DFT results

compound	space group	system	functional	remark	result	measured
La2Ni3IrGe4	P4mm, No. 99	neutral Ni vacancy (4-fold site), 30-atom cell, from the pure elements	r²SCAN+rVV10	-	ΔE_f 0.85 eV	-
BaPdGe3(100) surface	I4mm, No. 107	9.1 Å film	hybrid DFT (HSE06)	doubtful: it includes the strain energy of another functional's geometry	surface energy γ 0.73 J m⁻²	-
MnP-type PtSi(110) surface	-	4.5 Å film	hybrid DFT (HSE06)	-	electron work function 5.08 eV	PtSi (Pnma): work function 5.4 eV (approximate mid-value of reported values)
TaMo4S6Se4	Cm, No. 8	Bi incorporated on the Se sublattice (site 2 of 4), 1 in 8	r²SCAN+D3(BJ)	-	density of electronic states g(E) within roughly 0.4 eV on either side of the Fermi level 0.310 states/eV per atom	-
LaRuGe	P4/nmm	-	hybrid DFT (HSE06)	doubtful: it includes the strain energy of another functional's geometry	E_form -0.83 eV/atom	-
Pt7Ag5(001) surface	C2/m, No. 12	20.6 Å film	EAM (force field)	-	surface energy γ 2.21 J m⁻²	-
HfMoSb4	Cm, No. 8	-	DFT (r2SCAN)	-	shortest nearest-neighbor distance 2.795 angstrom	-
Ca2PtAl3	P6_3/mmc, No. 194	neutral Al vacancy, 36-atom cell, from the pure elements	DFT (r2SCAN)	-	ΔE_f 1.74 eV	-
HfZrCo2Ni2In2	P-4m2, No. 115	-	BEEF-vdW	-	magnetization M 0.25 μ_B/atom	-
CuBiO3	-	(100) film, about 10 Å thick (on the ordered crystal's own axes), with P for the outermost Bi	HSE12	-	highest spin moment of any atom 0.742 μ_B	-
CaMgCu(100) surface	P4/nmm, No. 129	12.7 Å film	DFT (r2SCAN)	-	density of electronic states g(E) within roughly 0.2 eV on either side of the Fermi level 0.566 states/eV per atom	-
ordered In0.5Ga0.5Se	P-1, No. 2	-	hybrid DFT (HSE06)	-	conduction-band effective mass 0.16 m0	-
ZrNi5As	P4/mmm	neutral Ni-on-Zr antisite, 28-atom cell, from the pure elements	DFT (PBEsol)	-	ΔE_f 2.07 eV	-
Mo2RuCu	P4mm	(110) surface, 4.5 Å film	optB88-vdW	doubtful	density of electronic states g(E) within roughly 0.2 eV on either side of the Fermi level 0.871 states/eV per atom	-
Ca4Al3Si	Pmm2, No. 25	neutral Al antisite on the Si site, 32-atom cell, from the pure elements	DFT (r2SCAN)	-	ΔE_f 0.86 eV	-
Rb2CdZn2O4(110) surface	C2/m, No. 12	9.8 Å film	hybrid DFT (HSE06)	doubtful: the cells may differ in a second way, such as a distortion that only some of them made, so their differences needn't come from the stated change	theoretical direct gap E_g,dir 3.123 eV	-
TaMo7	P4/mmm, No. 123	neutral Mo antisite on the Ta site, 32-atom cell	BEEF-vdW	-	density of electronic states g(E) within roughly 0.4 eV on either side of the Fermi level 0.589 states/eV per atom	-
AgRa2ReS6	Fm-3m, No. 225	-	DFT (PBEsol)	-	E_form -0.80 eV/atom	-
AlSiP3	Pnma	(100) surface, 5.9 Å film	PBEsol+D3(BJ)	doubtful: the cells may differ in a second way, such as a distortion that only some of them made, so their differences needn't come from the stated change	theoretical energy gap 1.12 eV	-
NiCu4Al5(101) surface	P4/mmm, No. 123	11.6 Å film	DFT (PBEsol)	-	density of electronic states g(E) within roughly 0.2 eV on either side of the Fermi level 0.312 states/eV per atom	-
Fr2AgInCl6	Fm-3m	neutral Fr vacancy, 40-atom cell	r²SCAN+D4	-	theoretical maximum gap around the Fermi energy 1.625 eV; theoretical highest occupied to lowest unoccupied eigenvalue gap 0.000 eV	-
Ca2MgAsSb	Cmc2_1, No. 36	Na incorporated on the Ca sublattice (9-fold site), 1 in 12	optB88-vdW	doubtful: it includes the strain energy of another functional's geometry	substitution energy 1.71 eV	-
Ti3VMn4	P4/mmm, No. 123	neutral vanadium antisite on the Ti site (site 1 of 2), 32-atom cell	HISS	doubtful: the average over energy may be far from the value at the Fermi level itself, and can even change the other way	density of electronic states g(E) within roughly 0.4 eV on either side of the Fermi level 0.843 states/eV per atom	-
Ag5ZnSb	P4/mmm, No. 123	-	DFT (PBEsol)	-	density of electronic states g(E) within roughly 0.4 eV on either side of the Fermi level 0.339 states/eV per atom	-